DFT results

DFT-PBE predicts that V_Te× in rhombohedral silver aluminum telluride (No. 166) (52-site supercell, all Δμ = 0 relative to the elemental phases) has a formation enthalpy of 0.8 eV.
MACE-MPA-0+D3(BJ) (machine-learned potential) gives a neutral Be vacancy in BeSe (P63mc) (under -3% of biaxial strain in the (0001) plane, 36-atom cell, Se-rich) a formation enthalpy of 1.6 eV.